Calculated properties

formula & space group & system & theory & remark & magnetic moment per atom [Bohr magnetons per atom] \\
\hline
Fe3Ni2 & Immm & (001)-oriented surface, 13.1 Å film & DFT-PBEsol & - & 1.83 \\
MnBiInTe4 & R3m & sheet, 2 layers & DFT (LDA) & - & 0.69 \\
MnBiSbTe4 & R3m & sheet, 1 layer & DFT-PBE & - & 0.71 \\
CrFeTe2 & P-3m1 & - & DFT-PBEsol & - & 1.01 \\
NiWO4 & P2/c & (001)-oriented surface, 4.9 Å film & DFT-PBEsol & - & 0.33 \\
MnZnPd2 & Pmmm & (110)-oriented surface, 6.7 Å film & RPBE & - & 1.13 \\
Fe2PtPd & Pmmm & - & DFT-PBEsol & - & 1.63 \\
CoNiB & Fmmm & (110)-oriented surface, 5.3 Å film & DFT-PBEsol & doubtful & 0.31 \\
Co2Cu3 & Immm & - & DFT-PBEsol & - & 0.58 \\
TiCrN2 & P4/mmm & (110)-oriented surface, 8.3 Å film & DFT-PBE & - & 0.68 \\
Co3Ge2 & P-6m2 & (11-20)-oriented surface, 3.9 Å film & DFT (LDA) & - & 0.74 \\
TiVO4 & Cmmm & - & RPBE & - & 0.17 \\
Ta2MoCo & Fm-3m & (110)-oriented surface, 8.9 Å film & DFT-PBEsol & - & 0.12 \\
FeNiB2 & - & (010) film, about 7 Å thick (on the ordered crystal's own axes) & DFT-PBEsol & - & 0.29 \\
ThCo2As2 & - & (100) film, about 8 Å thick (on the ordered crystal's own axes), with Ru for the outermost Co & DFT (LDA) & - & 0.02 \\
Ba2Fe4P3Br3 & Amm2 & - & DFT-PBEsol & - & 0.87 \\
Mn3CuAu2Sn2 & Amm2 & - & AM05 & - & 1.27 \\
LiFe6Ge4 & R-3m & (0001) surface, 6.4 Å film & DFT-PBE & - & 1.05 \\
MnCl3 & P3212 & sheet, 1 layer & DFT (LDA) & not the ground state & 1.00 \\
awaruite (FeNi3) & - & (111)-oriented surface, 8.1 Å film & DFT-PBEsol & - & 1.17 \\
CoNiCu & Imm2 & - & DFT (r2SCAN) & - & 0.88 \\
IrCuAl2 & - & (110) film, about 8 Å thick, with Ti for the outermost Al & DFT-PBEsol & - & 0.03 \\
Cu3Au-type MnNi3 & - & (111)-oriented surface, 8.2 Å film & DFT-PBE & - & 1.33 \\
pseudobrookite-type Ti3O5 & - & - & DFT-PBE & - & 0.24 \\